We ran r²SCAN0 on InAl₃P₂SbAs (Amm2) and found that its formation energy referenced to the Amm2 phases of InAl₃P₂As₂ and InAl₃P₂Sb₂ is 33.79 meV per atom.